First-principles data

r2SCAN+SOC run on AuCMo2 [R-3m, rhombohedral] finished: formation energy = 0.00 eV per atom
r2SCAN run on ordered CdS0.5Te0.5 [P3m1, trigonal] (remark: without LO-TO splitting) finished: highest zone-center phonon = 255 cm⁻¹
HISS+SOC run on KInS [P21/m], +3% biaxial strain in the (001) plane, other dimensions held finished: calculated smallest direct gap = 2.077 eV
HSE06 run on ordered PtSi1.25Ge0.75 [P-43m, cubic] finished: formation energy = -0.43 eV per atom
r2SCAN+rVV10 run on ordered TeOI3.5Br0.5 [P1, triclinic] finished: formation energy = -0.49 eV per atom
HSE06 run on BaKO6Ta2 [Fm-3m, cubic] (remark: without LO-TO splitting) finished: highest zone-center phonon = 822 cm⁻¹
r2SCAN run on AgCa2GaTe4 [I-42m, tetragonal] (remark: without LO-TO splitting) finished: highest zone-center phonon = 208 cm⁻¹
r2SCAN run on Ba4Pt [Pm-3m, cubic] finished: calculated band gap = 0.00 eV
r2SCAN run on ordered ZnSe0.8Te0.2 [C2/m, monoclinic] finished: density = 6.367 g/cm³, mean distance to the nearest neighbour = 2.563 Å, lattice constant a = 12.86 Å, lattice constant b = 3.798 Å, lattice constant c = 9.459 Å, β of the conventional cell = 119.6 °
MACE-MPA-0 (machine-learned potential) run on ordered Ge0.5Si2.5C [Amm2, orthorhombic] (remark: doubtful: it relaxed to a cell whose proportions differ from the given one's by over 8%) finished: volume = 14.8 Å³ per atom
PBEsol run on YRhPtZn [F-43m] (remark: without LO-TO splitting) finished: highest zone-center phonon = 202 cm⁻¹
PBEsol run on Ga2NSb [Pmc21, orthorhombic], at 4 GPa (remark: without LO-TO splitting) finished: highest zone-center phonon = 586 cm⁻¹